DFT results

r2SCAN-L gives Zr4AuN3 (No. 194) a density of states within about 0.4 eV of the Fermi level of 0.428 states/eV per atom. DFT (r2SCAN) gives Ti-site Cu in A15 Ti3Au (sublattice concentration 1/24) a density of states within about 0.4 eV of the Fermi level of 0.997 states/eV per atom. AM05 gives Pt-site Rh in Pt2CuAl (No. 123) (sublattice concentration 1/16) a density of states within about 0.4 eV of the Fermi level of 0.260 states/eV per atom. DFT (r2SCAN) gives Rh-site Au in Sr5RhAg2 (No. 2) (sublattice concentration 1/4) a density of states within about 0.4 eV of the Fermi level of 0.607 states/eV per atom. DFT-PBEsol gives Co10InRh3Ni2 (No. 6) a density of states within about 0.4 eV of the Fermi level of 1.212 states/eV per atom, a spin polarisation near the Fermi level of -44.43 %, a largest spin moment on one atom of 1.827 μB and an energy of mixing from Co5In2Ni and Co5Rh2Ni in the R3m structure of -47.96 meV/atom. DFT (r2SCAN) predicts that Nb-site Si (next to 5 Au and 9 Nb) in Nb3Au2 (No. 139) (16.7% Si substitution) has a density of states within about 0.4 eV of the Fermi level of 0.690 states/eV per atom. DFT-PBEsol predicts that Ga-site Pb in Sc4Co3Ga (No. 123) (sublattice concentration 1/4) has a density of states within about 0.4 eV of the Fermi level of 0.563 states/eV per atom, a spin polarisation near the Fermi level of 9.44 %, a net spin moment of the cell of 3.383 μB and a largest spin moment on one atom of 0.514 μB. DFT (r2SCAN) predicts that Se substituting for Te in Sc5Si2Te (Fmmm) (1 in 4) has a density of states within about 0.4 eV of the Fermi level of 1.149 states/eV per atom.